{"compound": "a-InGaZnO4", "system": "In atom (bonded to 5 O and 1 H; to 6 O without the defect; 1.92 Å from the defect) at an O vacancy holding one H (charge +1; as H on metal; the missing O was bonded to 1 In, 1 Ga and 2 Zn; nearest metals Zn at 2.1 Å, Ga at 2.1 Å, In at 2.1 Å, Zn at 2.3 Å and Zn at 3.3 Å)", "method": "HSE06 on r2SCAN geometries", "remark": "such values missed their lab check, which had only other elements; a learned potential made the glass; the sign means little, as η is near 1", "¹¹⁵In quadrupole coupling C_Q (eQV_zz/h) [MHz]": -131}
{"compound": "gas-phase reaction Hf(CH3O)3Cp + SiF(OH)(OSiH3)2 → Hf(OSiF(OSiH3)2)(CH3O)3 + CpH", "system": "second reactant: a molecular model of a silanol beside a fluoride; surface modeled: silica", "method": "ωB97M-V//ωB97X-D3(BJ)", "remark": "not checked against measurements", "heat of reaction ΔH at 298 K [kJ/mol]": -22.6, "Gibbs free energy of reaction at 100 °C and 1 bar [kJ/mol]": -4.7, "Gibbs free energy of reaction at 200 °C and 1 bar [kJ/mol]": -0.4, "Gibbs free energy of reaction at 300 °C and 1 bar [kJ/mol]": 4.0, "Gibbs free energy of reaction at 400 °C and 1 bar [kJ/mol]": 8.3}